DFT results

Formula, Symmetry, Case, Theory, Remark, Result
Tm4O4(BO3)Cl, P2_1/c, "V_{B}, Δμ at the growth limit of lowest defect ΔHf", r2SCAN with HSE06 band edges, -, formation energy with Fermi level in mid gap 1.72 eV
V3Se3Te, C2/m, substitutionally disordered alloy, r²SCAN, -, energy of formation -0.91 eV/atom
high-BaSi2O5, -, "(10-1) surface plane, terminated by O (out of SiO) over Ba, a half layer of O, Si (out of SiO) and O, from the bulk band edges", r²SCAN, -, electron affinity 0.33 eV
Ag2InGaS4, I-4, -, r2SCAN with HSE06 band edges, -, n type limit below conduction band 0.19 eV
Zn2GeSiN4, I-4, P_{Si}, HSE, -, transition level above valence band (+1/0) 3.96 eV; transition level below conduction band (+1/0) 0.04 eV
Heusler Ru2MnGa, Fm-3m, "(111) surface, ending in half a plane of Ga over Ru", r²SCAN, -, outer atoms move out from slab middle (Ga) -0.09 Å
La3AgSiSe7, P6_3, V_{Ag}, r2SCAN with HSE06 band edges, -, unpaired electrons (charge 0) 1; unpaired electrons (charge -1) 0.00
BiCuW2O8 (bismuth copper tungsten oxide), P-1, V_{Bi}, r2SCAN with HSE06 band edges, further charges may be stable, unpaired electrons (charge -2) 1; unpaired electrons (charge -3) 0.00
Ge2Sb2S5, P-3m1, -, r2SCAN+rVV10, -, volume 22.8 Å³/atom
GaAlSb2 (gallium aluminum antimonide), R3m, vanadium incorporated on the Ga sublattice, HSE, -, transition level above valence band (0/-1) 0.73 eV; transition level below conduction band (0/-1) 0.32 eV
intermetallic Sc2Rh4InAl, P4/mmm, "(101) surface plane, terminated by a half layer of Sc over Rh", r²SCAN, -, work function 3.10 eV
Sr(SCN)2, C2/c, interstitial H, DD-RSH-CAM, -, transition level above valence band (+1/0) 3.09 eV; transition level below conduction band (+1/0) 3.43 eV; transition level above valence band (0/-1) 3.38 eV; transition level below conduction band (0/-1) 3.14 eV
Sc4SbS3, P6_3/mmc, "(10-12) surface plane, terminated by Sb over a half layer of Sc, ScS, a half layer of Sc, Sc and S", r²SCAN, -, surface energy 0.89 J/m2
TiSn4O10 (titanium tin oxide), P-1, "(-112) surface plane, terminated by 5 O over Ti2Sn8O10", r²SCAN, -, surface energy 1.29 J/m2
GaP (gallium phosphide), -, Zn_{Ga}-Te_{P} complex, r²SCAN, -, binding energy (positive if they attract) (Te_P(+1) + Zn_Ga(-1) → Te_P–Zn_Ga(0)) 0.53 eV
Ni3Pt4, R3, "(11-20) surface, ending in Ni over Pt and Pt", r²SCAN, -, work function 4.83 eV